{"formula": "monoclinic InCu7O4", "sg": "#12", "case": "-1% uniaxial strain along [001]", "xc": "DFT-PBE", "average electron effective mass [m0]": 0.22}
{"formula": "rhombohedral SiGe", "sg": "#166", "case": "+0.5% uniaxial strain along [0001]", "xc": "DFT (LDA)", "cell volume per atom [Å³ per atom]": 21.0}
{"formula": "orthorhombic W2TiVO8", "sg": "#71", "case": "+2.4% biaxial strain in the (001) plane", "xc": "DFT-HSE06", "remark": "not the ground state", "magnetization M [μ_B/atom]": 0.25}
{"formula": "trigonal Cd3Be3S5Se", "sg": "#156", "case": "-1% uniaxial strain along [0001]", "xc": "DFT-r2SCAN", "average lateral strain [%]": 0.348}
{"formula": "rock-salt LaSb", "sg": "#225", "xc": "DFT-r2SCAN", "average DOS within approximately ±0.2 eV of the Fermi level [states/eV per atom]": 0.090}
{"formula": "CdTi4P4S", "sg": "I4/mmm", "xc": "DFT-PBEsol", "remark": "without LO-TO splitting", "ω_max(Γ) [cm-1]": 390}
{"formula": "trigonal Zn2SSe", "sg": "#156", "case": "-0.8% biaxial strain in the (0001) plane", "xc": "DFT-r2SCAN", "cell volume per atom [Å³ per atom]": 20.9}
{"formula": "orthorhombic HfTiCu2Ge2", "sg": "#63", "xc": "DFT-r2SCAN", "remark": "doubtful: it includes the strain energy of another functional's geometry", "E_form [eV atom⁻¹]": -0.49}